## rutile GeO2 [P42/mnm], Y on Ge's site, charge 0, spin 1/2, about Cs symmetry, nucleus: Ge with 6 O at 1.79 to 1.93 Å, 1.93 Å from the atom with the most spin
PBEsol on HSE06 geometries results
⁷³Ge NQCC (eQV_zz/h): 22.2 MHz
atomic spin population (Voronoi partitioning): -0.005 electrons